{"formula": "clean Si(111)-2×2 with adatoms", "case": "band of the Si-H stretch of SiH bonded to four Si (one mode per cell) at the reacting site after the step SnH4(g) → SnH3* + H* (at an adatom and the nearest rest atom (bare Si and bare Si)), cell area 1.5 nm²", "xc": "r2SCAN+rVV10", "remark": "the product may have lower forms", "harmonic wavenumber [cm-1]": 2119, "anharmonic wavenumber (Morse estimate) [cm-1]": 2035, "harmonic wavenumber with D in place of H [cm-1]": 1525}
{"formula": "(10-10)-oriented β-Si3N4 with 4.5 NH2 and 4.5 NH surface species per nm²", "case": "band of the wag of NH2 bonded to Si (mixed with the motion of the slab's own bonds; Si-N stretch of NH2 bonded to Si; 6 modes per cell), cell area 1.3 nm²", "xc": "rev-vdW-DF2", "remark": "such values missed their lab check in r2SCAN+rVV10; less sure, as it couples to atoms that were held", "harmonic wavenumber (intensity-weighted mean) [cm-1]": 696}
{"formula": "α-cristobalite SiO2(101) with 4.9 single silanols per nm²", "case": "band of the skeletal bend at N bonded to two C and Hf (mixed with the Hf-N stretch of N bonded to two C and Hf; the higher in wavenumber of 2 such; one mode per cell) at the reacting site after the step O-H* + Hf(NEtMe)4 → O-Hf(NEtMe)3* + HNEtMe, 1.6 nm² cell", "xc": "r2SCAN+rVV10", "remark": "such values missed their lab check in r2SCAN+rVV10; the product may have lower forms", "harmonic wavenumber [cm-1]": 550, "harmonic wavenumber with D in place of H [cm-1]": 475}
{"formula": "hydroxylated α-Al2O3(0001) surface with 15.3 bridging OH groups per nm²", "case": "band of the torsion of OH bonded to Mo (mixed with the bend of OH bonded to two Al; one mode per cell) at the reacting site after the step O-MoF5* + H2O → O-MoF4(OH)* + HF (earlier: MoF6 binds at O-H and loses F as HF), cell area 1.4 nm²", "xc": "r2SCAN+rVV10", "remark": "such values missed their lab check in r2SCAN+rVV10; the product may have lower forms; less sure, as it couples to atoms that were held", "harmonic wavenumber [cm-1]": 547}
{"formula": "HfO2(-111) (monoclinic, hydroxylated, terminal OH 2.3/nm², bridging OH 2.3/nm²)", "case": "gain peak (mostly the antisymmetric C-H stretch of CH3 bonded to Si) in the infrared difference spectrum (after less before, reacting groups only, field normal to the surface, 20 cm-1 line width) of the step O-H* + SiMe2(NMe2)2 → O-SiMe2(NMe2)* + HNMe2, cell area 1.3 nm²", "xc": "r2SCAN+rVV10", "remark": "such values missed their lab check in r2SCAN+rVV10; the product may have lower forms", "harmonic wavenumber [cm-1]": 3086}